First-principles data

A neutral Ru-on-Na antisite defect in NaSr2RuO6 (P21/c) (40-atom cell) was studied in r2SCAN, where its net spin magnetization integrated over the cell equals 11 Bohr magnetons and its largest local spin magnetic moment μ_spin equals 1.684 Bohr magnetons. Ga replacing Zn (site 3 of 4) in BeZn4Te5 (R3m) (1 in 16) was studied in r2SCAN+D3(BJ) (remark: doubtful: the moment doesn't fit the electron count, so bands are partly filled on this k-mesh), where its net spin magnetization integrated over the cell equals 0.556 Bohr magnetons and its largest local spin magnetic moment μ_spin equals 0.137 Bohr magnetons. Within r2SCAN, Sb replacing Mg (site 1 of 3) in Mg3MoO6 (R3) (1 in 21) is found to have a net spin magnetization integrated over the cell of 3 Bohr magnetons. Within r2SCAN+D3(BJ), a neutral Mg vacancy in MgSe2 (Pnnm) (24-atom cell) (remark: doubtful) is found to have a net spin magnetization integrated over the cell of 0.436 Bohr magnetons and a largest local spin magnetic moment μ_spin of 0.046 Bohr magnetons. A neutral Zn monovacancy (site 4 of 7) in CdZn7S6Se2 (P3m1) (48-atom cell) was studied in r2SCAN (remark: doubtful: the moment doesn't fit the electron count, so bands are partly filled on this k-mesh), where its net spin magnetization integrated over the cell equals 0.750 Bohr magnetons and its largest local spin magnetic moment μ_spin equals 0.105 Bohr magnetons. Within rev-vdW-DF2, I replacing Te (site 2 of 4) in WMoSe2Te2 (P3m1) (1 in 12) (remark: doubtful) is found to have a net spin magnetization integrated over the cell of 0.223 Bohr magnetons and a largest local spin magnetic moment μ_spin of 0.047 Bohr magnetons. Within PBEsol+U, Ag substituting for Co in Ba2UCoO6 (Fm-3m) (1 in 4) is found to have a net spin magnetization integrated over the cell of 9.978 Bohr magnetons and a largest local spin magnetic moment μ_spin of 2.570 Bohr magnetons. Within r2SCAN, Ni replacing Co in Ca2CoCuN2 (Pmmm) (1 in 4) is found to have a net spin magnetization integrated over the cell of 1 Bohr magnetons and a largest local spin magnetic moment μ_spin of 1.442 Bohr magnetons. Pd substituting for Cu in Co4NiCu (P-6) (1 in 6) was studied in AM05 (remark: doubtful), where its net spin magnetization integrated over the cell equals 42.95 Bohr magnetons. A neutral Na monovacancy (site 2 of 2) in KNa2ScBr6 (R3) (40-atom cell) was studied in MVS, where its net spin magnetization integrated over the cell equals 0.996 Bohr magnetons and its largest local spin magnetic moment μ_spin equals 0.097 Bohr magnetons. Ge substituting for B in Li2AlBS4 (I-4) (1 in 8) was studied in r2SCAN+D3(BJ), where its net spin magnetization integrated over the cell equals 1 Bohr magnetons and its largest local spin magnetic moment μ_spin equals 0.206 Bohr magnetons. F substituting for O (site 5 of 12) in RbHSeO4 (P1) (8.33% F) was studied in r2SCAN, where its net spin magnetization integrated over the cell equals 1 Bohr magnetons and its largest local spin magnetic moment μ_spin equals 0.221 Bohr magnetons.